oxygen vacancy with an added sulfur atom near the interface of amorphous Al2O3 deposited on β-Ga2O3(-201), at a depth of 1.1 Å in amorphous Al2O3 from interface 1 by r²SCAN (remark: one site in one model; a lower structure may be missing; the passivant doesn't stay bonded at the defect; includes a wider rearrangement of the stack; its depth differs with its charge; not checked against measurements) => binding energy (positive if bound) relative to a free S atom (Fermi level at the VBM of β-Ga2O3) 5.80 eV
zero-bias junction of FE HfO2(001) (Pca2_1) with Ti-terminated TiN(111) on both sides, 8 cation planes thick, rock-salt TiN strained to fit the film, abrupt single-domain model, polarization counted from cubic fluorite, with 1/2 O removed for each outermost cation at its top interface, polarized away from the top interface, at the interface that the polarization points toward by r²SCAN+rVV10 (remark: not checked against measurements) => d_int (last cation plane of the film to first plane of the electrode) 2.60 Å, buckling Δz of the first electrode plane 0.25 Å, Bader charge summed over the near half of the electrode, per interface area 4.03 e/nm², average net charge on the film's outermost oxygen atoms from Bader analysis -1.34 e, maximum vertical offset Δz of the film's O from its outermost cations (positive toward the electrode) 1.39 Å
amorphous oxide with a metal composition of In:Ga:Zn = 3:1:2, O atom (of those within 4 Å) whose 1s level changes most at an O vacancy (charge +2) by r²SCAN with a full core hole (remark: such values missed their lab check; a learned potential made the glass; some sites aren't minima in HSE06; some sites include a lasting rearrangement of the glass) => site-matched ΔEc of the O K edge relative to the pristine host, averaged over 3 sites bonded to 3 In 0.06 eV, per-atom defect-induced shift of the O K-edge centroid, averaged over the 3 O sites coordinated by 1 In, 1 Ga and 1 Zn -0.34 eV
amorphous oxide with a metal composition of In:Ga:Zn = 1:3:2, O atom (bonded to 2 Ga and 1 Zn; 2.71 Å from the defect) at interstitial H (charge -1; as H on metal; nearest metals Ga at 1.8 Å, In at 1.9 Å, Ga at 3.1 Å, Ga at 3.3 Å and Ga at 3.3 Å) by HSE06 on r²SCAN geometries (remark: such values missed their lab check; a learned potential made the glass; usually not the lowest form at this charge; includes a lasting rearrangement of the glass; the sign means little, as η is near 1) => C_Q(¹⁷O) -4.05 MHz
amorphous In-Ga-O with In:Ga = 2:1, O atom (of a hydroxyl; neighbours In at 2.22 Å (which has 6 O), In at 2.24 Å (5 O), In at 2.41 Å (4 O); H at 0.989 Å; 0.99 Å from the defect) at interstitial H (charge -1; as a hydroxyl; nearest metals Ga at 2.4 Å, In at 2.5 Å, In at 2.6 Å, In at 2.6 Å and In at 2.9 Å) by r²SCAN (remark: not checked against measurements; a learned potential made the glass; it may ionize in a larger cell; metals trap two of the electrons, and in HSE06 such forms are almost never as stable as charge +1; without the cell's charged background, about 0.2 eV higher per unit of positive charge; with the core hole its sign may differ) => initial-state contribution to the O 1s binding energy shift from the average over O atoms in the defect-free film 0.66 eV, initial-state O 1s core-level binding energy shift relative to the same atom in the defect-free structure 0.48 eV
amorphous In-Ga-O with In:Ga = 1:2, Ga atom (bonded to 4 O at 1.80 to 1.94 Å) (the lower in coupling of 2 such), defect-free, melt-quenched sample 3 by HSE06 on r²SCAN geometries (remark: such values missed their lab check; a learned potential made the glass) => NQCC C_Q for Ga-71 23.0 MHz
polar orthorhombic (Pca21) Hf0.5Zr0.5O2 with Gd on 12.5% of the cation sites and F on 6.25% of the anion sites, stress-free, one quasi-random Hf14Zr14Gd4O60F4 cell, uniform polarization reversal through the tetragonal structure by HSE06 on r²SCAN+rVV10 geometries (remark: not checked against measurements; the tetragonal structure is distorted) => polarization switching barrier 52.1 meV per formula unit
N-doped InSb (F-43m, 2.3×10²⁰ cm⁻³, 1.56% of Sb sites substituted), uncharged dopants in a regular array, lattice held at its r2SCAN+rVV10 size and shape before doping, -43m symmetry at the dopant by r²SCAN (remark: not checked against measurements) => average N nearest-neighbor distance 2.279 Å, N off-centering distance 0.00 Å, average nearest-neighbor distance of the replaced atom in the undoped crystal 2.824 Å